Calculated properties

A surface Mo atom (bonded to 10 Mo, and to C and O of the adsorbate; level with the adsorbate-free surface's top heavy atom; one of 2 alike) beside intact adsorbed CoCp(CO)2 on bare Mo(110) (coverage 0.89 per nm²) was studied in PBEsol ΔSCF on r²SCAN+rVV10 geometries (remark: its lab check passed, but had no case like this), where its EB(Mo 3d5/2) (EF = 0, calibrated to one experimental line) equals 227.90 eV and its Mo 3d5/2 binding energy shift relative to the substrate peak equals 0.01 eV.